First-principles data

| formula | space group | system | method | remark | result |
|---|---|---|---|---|---|
| rhombohedral Mo$_{2}$SnC | R3m, #160 | - | r2SCAN+rVV10 | doubtful: it includes the strain energy of another functional's geometry | energy of formation 0.0 eV per atom |
| ZrW2VSi4 | C2/m | - | PBEsol | - | energy of formation -0.2 eV per atom |
| tetragonal BaCu$_{2}$Sb$_{2}$ | P4/nmm, #129 | - | WC | - | calculated band gap 0.0 eV |
| rhombohedral In$_{4}$Al$_{3}$NAs$_{6}$ | R3m, #160 | (0001) biaxial strain, ε = +4.5% | r²SCAN | - | strain normal to the (0001) plane -2.337 % |
| tetragonal PdAuIn$_{4}$ | P4/mmm, #123 | - | MS-PBEl | - | volume 23 Å³ per atom |
| YRh2GaSi | P4/nmm | - | AM05 | doubtful: it includes the strain energy of another functional's geometry | energy of formation -1.0 eV per atom |
| cubic MgPb$_{3}$Se$_{4}$ | P$\bar{4}$3m, #215 | - | LDA | without LO-TO splitting | top optical phonon 236 cm⁻¹ |
| CaNi3Si2 | P6/mmm | - | r²SCAN | - | volume 14 Å³ per atom |